First-principles data

compound & case & theory & remark & result \\
\hline
a-In-Zn-O (cation ratio In:Zn = 1:1) & O atom (bonded to 4 In; 3.13 Å from the defect) at an O vacancy (charge 0; the missing O was bonded to 3 In; nearest metals In at 2.0 Å, In at 2.3 Å, In at 2.6 Å, Zn at 3.2 Å and Zn at 3.3 Å) & HSE06 on r2SCAN geometries & such values missed their lab check; a learned potential made the glass; it may ionize in a larger cell & oxygen-17 quadrupolar coupling C_Q -3.04 MHz \\
a-In-Zn-O (cation ratio In:Zn = 1:5) & O atom (bonded to 3 Zn; 3.07 Å from the defect) at interstitial H (charge +1; as a hydroxyl; nearest metals Zn at 2.4 Å, Zn at 2.4 Å, Zn at 2.5 Å, In at 2.7 Å and Zn at 2.7 Å) & r²SCAN & such values missed their lab check; a learned potential made the glass & oxygen-17 quadrupolar coupling C_Q 2.72 MHz; electric field gradient asymmetry parameter 0.49 \\
amorphous oxide with a metal composition of In:Ga:Zn = 4:1:1 & O atom (bonded to 3 In and 1 Ga; 3.15 Å from the defect) at an O vacancy (charge 0; the missing O was bonded to 4 In; nearest metals In at 1.8 Å, In at 2.1 Å, In at 2.2 Å, In at 2.8 Å and In at 3.5 Å) & LAK on r2SCAN geometries & such values missed their lab check; a learned potential made the glass; includes a lasting rearrangement of the glass & oxygen-17 quadrupolar coupling C_Q -4.01 MHz \\
amorphous InGaZnO4 & O atom (bonded to 2 In and 2 Ga; 3.56 Å from the defect) at an O vacancy holding one H (charge -1; as H on metal; the missing O was bonded to 3 In and 1 Zn; nearest metals In at 2.1 Å, In at 2.1 Å, In at 2.4 Å, Zn at 2.4 Å and Zn at 3.0 Å) & r²SCAN & such values missed their lab check; a learned potential made the glass; it may ionize in a larger cell; metals trap two of the electrons, and in HSE06 such forms are almost never as stable as charge +1 & oxygen-17 quadrupolar coupling C_Q 1.77 MHz; electric field gradient asymmetry parameter 0.63 \\
a-In-Zn-O (cation ratio In:Zn = 1:2) & O atom (bonded to 1 In and 3 Zn; 2.63 Å from the defect) at an O vacancy (charge 0; the missing O was bonded to 2 In and 2 Zn; nearest metals Zn at 1.5 Å, Zn at 1.6 Å, In at 2.3 Å, In at 2.6 Å and Zn at 2.9 Å) & r²SCAN & such values missed their lab check; a learned potential made the glass & oxygen-17 quadrupolar coupling C_Q 3.08 MHz; electric field gradient asymmetry parameter 0.38 \\
a-In-Zn-O (cation ratio In:Zn = 2:1) & O atom (bonded to 3 In and 1 Zn; 3.71 Å from the defect) at an O vacancy holding one H (charge -1; as H on metal; the missing O was bonded to 2 In and 2 Zn; nearest metals Zn at 1.8 Å, In at 1.8 Å, Zn at 2.3 Å, In at 2.3 Å and Zn at 3.3 Å) & r²SCAN & such values missed their lab check; a learned potential made the glass; the structure isn't a minimum in HSE06; it may ionize in a larger cell; metals trap two of the electrons, and in HSE06 such forms are almost never as stable as charge +1 & oxygen-17 quadrupolar coupling C_Q 2.81 MHz; electric field gradient asymmetry parameter 0.50 \\
a-In-Ga-O (cation ratio In:Ga = 3:1) & O atom (bonded to 4 In at 2.08 to 2.52 Å), pristine structure from quench run 7 & HSE06 on r2SCAN geometries & such values missed their lab check; a learned potential made the glass & oxygen-17 quadrupolar coupling C_Q 3.55 MHz \\
amorphous oxide with a metal composition of In:Ga:Zn = 1:3:6 & O atom (bonded to 2 Ga and 1 Zn; 3.78 Å from the defect) at an O vacancy holding one H (charge +1; as H on metal; the missing O was bonded to 1 In, 1 Ga and 2 Zn; nearest metals Zn at 1.9 Å, Zn at 2.0 Å, Ga at 2.4 Å, In at 2.4 Å and Zn at 2.9 Å) & HSE06 on r2SCAN geometries & such values missed their lab check; a learned potential made the glass & oxygen-17 quadrupolar coupling C_Q 5.88 MHz \\
a-Ga-Zn-O (cation ratio Ga:Zn = 1:2) & O atom (bonded to 4 Zn at 1.91 to 2.03 Å), pristine structure from quench run 7 & r²SCAN & such values missed their lab check; a learned potential made the glass & oxygen-17 quadrupolar coupling C_Q -2.35 MHz; electric field gradient asymmetry parameter 0.68 \\
amorphous oxide with a metal composition of In:Ga:Zn = 2:1:2 & O atom (bonded to 3 In and 1 Zn; 3.13 Å from the defect) at interstitial H (charge -1; as a hydroxyl; nearest metals Zn at 2.6 Å, In at 2.6 Å, In at 2.9 Å, In at 2.9 Å and In at 3.0 Å) & LAK on r2SCAN geometries & such values missed their lab check; a learned potential made the glass; it may ionize in a larger cell; metals trap two of the electrons, and in HSE06 such forms are almost never as stable as charge +1 & oxygen-17 quadrupolar coupling C_Q 2.47 MHz \\
amorphous Ga-Zn oxide (Ga:Zn = 1:5) & O atom (bonded to 4 Zn; 2.96 Å from the defect) at interstitial H (charge -1; as H on metal; nearest metals Zn at 1.5 Å, Zn at 2.0 Å, Zn at 2.7 Å, Zn at 2.8 Å and Zn at 3.0 Å) & HSE06 on r2SCAN geometries & such values missed their lab check; a learned potential made the glass; usually not the lowest form at this charge; the sign means little, as η is near 1 & oxygen-17 quadrupolar coupling C_Q -1.36 MHz \\
a-In-Ga-O (cation ratio In:Ga = 1:5) & O atom (bonded to 1 In and 2 Ga; 2.64 Å from the defect) at an O vacancy with one H 3.2 Å away (charge -1; as H on metal; the missing O was bonded to 3 Ga; the metals nearest to the vacant site are Ga at 1.6 Å, In at 1.8 Å, Ga at 2.1 Å, Ga at 3.1 Å and Ga at 3.4 Å) & r²SCAN & such values missed their lab check; a learned potential made the glass; metals trap two of the electrons, and in HSE06 such forms are almost never as stable as charge +1; the sign means little, as η is near 1 & oxygen-17 quadrupolar coupling C_Q -5.37 MHz; electric field gradient asymmetry parameter 0.94 \\
glassy Ga$_{2}$O$_{3}$ & O atom (bonded to 3 Ga; 3.23 Å from the defect) at interstitial H (charge -1; as H on metal; nearest metals Ga at 1.6 Å, Ga at 1.9 Å, Ga at 2.9 Å, Ga at 3.0 Å and Ga at 3.4 Å) & HSE06 on r2SCAN geometries & such values missed their lab check; a learned potential made the glass; usually not the lowest form at this charge; includes a lasting rearrangement of the glass & oxygen-17 quadrupolar coupling C_Q 4.37 MHz \\
amorphous oxide with a metal composition of In:Ga:Zn = 1:4:1 & O atom (bonded to 1 In, 2 Ga and 1 Zn; 3.58 Å from the defect) at an O vacancy (charge +2; the missing O was bonded to 2 In and 1 Ga; nearest metals In at 2.3 Å, Ga at 2.7 Å, In at 2.8 Å, Ga at 3.1 Å and Ga at 3.3 Å) & LAK on r2SCAN geometries & such values missed their lab check; a learned potential made the glass & oxygen-17 quadrupolar coupling C_Q -4.24 MHz \\
amorphous oxide with a metal composition of In:Ga:Zn = 2:1:3 & O atom (bonded to 2 In and 1 Zn; 2.99 Å from the defect) at an O vacancy holding one H (charge -1; as H on metal; the missing O was bonded to 3 In; nearest metals In at 2.1 Å, In at 2.6 Å, In at 2.6 Å, Ga at 2.6 Å and Ga at 3.1 Å) & LAK on r2SCAN geometries & such values missed their lab check; a learned potential made the glass; the structure isn't a minimum in HSE06; it may ionize in a larger cell; metals trap two of the electrons, and in HSE06 such forms are almost never as stable as charge +1 & oxygen-17 quadrupolar coupling C_Q 4.81 MHz \\
amorphous oxide with a metal composition of In:Ga:Zn = 1:3:2 & O atom (bonded to 1 In and 2 Ga; 2.81 Å from the defect) at interstitial H (charge +1; as a hydroxyl; nearest metals Ga at 2.4 Å, In at 2.5 Å, In at 2.5 Å, Zn at 2.7 Å and Ga at 2.9 Å) & r²SCAN & such values missed their lab check; a learned potential made the glass & oxygen-17 quadrupolar coupling C_Q 3.34 MHz; electric field gradient asymmetry parameter 0.63 \\